Simulation summary

Task: estimate the r2SCAN0 result for A15 Mo3Si in Pm-3n.
Answer: stiffness matrix element C33 551 GPa, stiffness matrix element C44 137 GPa and stiffness matrix element C66 137 GPa
Experiment gives it a C44 of 130 GPa (single crystal, nanoindentation).

Q: What does r2SCAN0 give for CoP3 skutterudite?
A: The stiffness matrix element C33 is 363 GPa, the stiffness matrix element C44 is 136 GPa and the stiffness matrix element C66 is 136 GPa.

Q: What does PBE+D3 give for Ba4Ru3O10 in Cmce?
A: The stiffness matrix element C33 is 152 GPa, the stiffness matrix element C44 is 47.9 GPa and the stiffness matrix element C66 is 39.9 GPa.

Q: What does HSEsol give for Ti2GeC MAX phase?
A: The stiffness matrix element C33 is 336 GPa, the stiffness matrix element C44 is 143 GPa and the stiffness matrix element C66 is 121 GPa.